Simulation summary

compound; symmetry; theory; remark; formation energy [eV/atom]
SrMg2Pt; R3m; r2SCAN meta-GGA; -; -0.54
SrLiAs; P-6m2; HSE06 hybrid DFT; -; -1.07
Ru2CuAl3; Cmmm; DFT-LDA; -; -0.60
BaSrScAsO6; F-43m; MACE-MPA-0 (machine-learned potential); -; -2.74
Cs2KNaOI2; Immm; r2SCAN meta-GGA; -; -1.57
LaCuAuGe2; I-4m2; DFT (PBEsol); -; -0.62
BiIn2SbTe6; Pm; rVV10; -; -0.20
ordered Ta0.5Nb0.5Mo; Fm-3m; DFT-LDA; -; -0.16
BeZnPb2Sb2As2; P1; r2SCAN meta-GGA; -; -0.04
Zn2Ni3In; R-3m; PET-OMat-S (machine-learned potential); -; 0.04
ordered Mg0.8Zn0.2Te; R3m; DFT (PBEsol); -; -0.73
ZnPbBi2; I-42d; HSE06 hybrid DFT; -; 0.09
Zn2ZrO4; Imma; SevenNet-0 (machine-learned potential); -; -2.19
Ti2CAs; R3m; RPA@r2SCAN; -; -0.88
ordered In0.75Al0.25Sb0.5As0.5; C2; SevenNet-0 (machine-learned potential); -; -0.21
BaNiSn3; I4mm; MACE-MPA-0 (machine-learned potential); -; -0.48
ordered Zr0.5Ti0.5Se1.5Te0.5; P3m1; OFR2; doubtful: it includes the strain energy of another functional's geometry; -1.24
Li4AgBr5; R3m; PET-OMat-S (machine-learned potential); -; -1.44
Sc2RhPd; P4/mmm; r2SCAN+rVV10; -; -1.00
Sc3In3AlN7; R3m; HSE06 hybrid DFT; doubtful: it includes the strain energy of another functional's geometry; -0.89
CdSnGe2As4; I-4; r2SCAN meta-GGA; -; 0.03
Zn2SnGeN4; I-4; DFT-LDA; -; -0.41
SbGaPAs; R3m; WC; doubtful: it includes the strain energy of another functional's geometry; 0.09
LaTiNiAs2; I-4m2; r2SCAN meta-GGA; -; -1.05
L12 VPd3; -; optB88-vdW; not the ground state; -0.22
In3Ga4SbAs6; Cm; HSE06 hybrid DFT; -; -0.36
Ti2RhN; R-3m; DFT-LDA; doubtful: it includes the strain energy of another functional's geometry; -1.41
Hg2Ga2S3Se; Cm; rVV10; -; -0.29
YIrAl; P-62m; r2SCAN meta-GGA; -; -0.99
ZnBiS2Cl; C2/m; WC; -; -0.76
Zn2HfO4; Cmmm; DFT-LDA; doubtful: it includes the strain energy of another functional's geometry; -2.59
Al4S4TeSe; Imm2; r2SCAN meta-GGA; -; -1.12